Computed values

| formula | system | functional | remark | result |
|---|---|---|---|---|
| the reaction SiHF3* → SiHF2* + F* on Ru/Si-terminated CsCl-type RuSi(110) | - | harmonic transition-state theory on rev-vdW-DF2 | this method missed its lab check on barriers; a pose with a barely broken bond is lower; the barrier may be too low, as DFT didn't follow the whole path; it probably has a faster way to split; DFT didn't follow the whole path | log10(kf/s⁻¹) at 200 °C 1.6; log10(kf/s⁻¹) at 300 °C 3.3; log10(kf/s⁻¹) at 400 °C 4.5 |
| the reaction Al(CH3CH(CH2)CH3)3I* + ScI2* → Al(CH3CH(CH2)CH3)2I* + Sc(CH3CH(CH2)CH3)I2* on Al/Sc-terminated Al3Sc(111) | - | harmonic transition-state theory on optB88-vdW//rev-vdW-DF2 | the same calculation in rev-vdW-DF2 missed its lab check on barriers; an adsorbate has partly split; the saddle is only one stage's, and another may be higher; the barrier may be too low, as DFT didn't follow the whole path; DFT didn't follow the whole path | base-10 logarithm of the per-site forward rate constant in s⁻¹ at 200 °C and unit coverages 9.9; base-10 logarithm of the per-site forward rate constant in s⁻¹ at 300 °C and unit coverages 10.4; base-10 logarithm of the per-site forward rate constant in s⁻¹ at 400 °C and unit coverages 10.7; common logarithm of the rate constant of the back reaction in s⁻¹ per site, at 300 °C and unit coverages 3.3 |
| reaction Zr(Cp)* → Zr(cyclo[CCHCHCHCH])* + H* on Si-terminated ZrSi2(021) (axes c < a < b) | - | harmonic transition-state theory on r2SCAN+rVV10//rev-vdW-DF2 | the same calculation in rev-vdW-DF2 missed its lab check on barriers | log10(kf/s⁻¹) at 200 °C -6.6; log10(kf/s⁻¹) at 300 °C -3.3; log10(kf/s⁻¹) at 400 °C -1.0; common logarithm of the rate constant of the back reaction in s⁻¹ per site, at 300 °C and unit coverages -0.7 |
| decomposition of adsorbed BH2OC(CF3)(CHC(CF3)(O)) to adsorbed hfac and BH2 on Rh(211) | hfac: hexafluoroacetylacetonate | harmonic transition-state theory on r2SCAN+rVV10//rev-vdW-DF2 | the same calculation in rev-vdW-DF2 missed its lab check on barriers; the slab's lower magnetic state isn't used | log10(kf/s⁻¹) at 200 °C -1.4; log10(kf/s⁻¹) at 300 °C 1.1; log10(kf/s⁻¹) at 400 °C 2.9; common logarithm of the rate constant of the back reaction in s⁻¹ per site, at 300 °C and unit coverages 1.1; log10 of the probability of reaction per surface impingement from the gas at 300 °C 0.0 |
| elementary step COOH* + * → CO2* + H* on Mo(110) | - | harmonic transition-state theory on r2SCAN+rVV10//rev-vdW-DF2 | the same calculation in rev-vdW-DF2 missed its lab check on barriers | log10(kf/s⁻¹) at 200 °C 6.2; log10(kf/s⁻¹) at 300 °C 7.3; log10(kf/s⁻¹) at 400 °C 8.1; common logarithm of the rate constant of the back reaction in s⁻¹ per site, at 300 °C and unit coverages -0.7 |
| reaction Ru(EtCp)2* + O* → Ru(EtCp)* + cyclo[C(CH2CH3)(O)CHCHCHCH]* on Ru(0001) | - | harmonic transition-state theory on optB88-vdW//rev-vdW-DF2 | the same calculation in rev-vdW-DF2 missed its lab check on barriers; the path may rise further; only an estimate, as no saddle converged | base-10 logarithm of the per-site forward rate constant in s⁻¹ at 200 °C and unit coverages 1.0; base-10 logarithm of the per-site forward rate constant in s⁻¹ at 300 °C and unit coverages 3.0; base-10 logarithm of the per-site forward rate constant in s⁻¹ at 400 °C and unit coverages 4.4; common logarithm of the rate constant of the back reaction in s⁻¹ per site, at 300 °C and unit coverages -3.9 |
| the reaction CH3CHCH2* → CH2CHCH2* + H* on Si-terminated NiSi2(111) | - | harmonic transition-state theory on r2SCAN+rVV10//rev-vdW-DF2 | the same calculation in rev-vdW-DF2 missed its lab check on barriers | log10(kf/s⁻¹) at 200 °C 5.7; log10(kf/s⁻¹) at 300 °C 7.1; log10(kf/s⁻¹) at 400 °C 8.0; common logarithm of the rate constant of the back reaction in s⁻¹ per site, at 300 °C and unit coverages 7.6; log10 of the probability of reaction per surface impingement from the gas at 300 °C -0.6 |
| the reaction C2H5* → CH3* + CH2* on Al-terminated θ-CuAl2(001) | - | harmonic transition-state theory on RPBE//rev-vdW-DF2 | - | log10(kf/s⁻¹) at 200 °C -6.0; log10(kf/s⁻¹) at 300 °C -2.6; log10(kf/s⁻¹) at 400 °C -0.3; common logarithm of the rate constant of the back reaction in s⁻¹ per site, at 300 °C and unit coverages -6.9 |